DFT results

DFT-PBEsol gives Cd3Dy (space group Fm-3m) (remark: not the ground state) a largest local magnetic moment (spin contribution) of 4.560 Bohr magnetons. DFT-PBEsol predicts that CoRu (space group P-3m1) (remark: doubtful) has a total magnetic moment per atom of 0.8 μB per atom. PET-OMat-S+D3(BJ) (machine-learned potential) gives ordered Cd0.5Zn0.5Se (space group P3m1) a V/N of 26 A^3/atom. SG4 predicts that InSeCl7 (space group P1) (remark: doubtful) has a m_h* (harmonic average over directions) of 4.809 m0.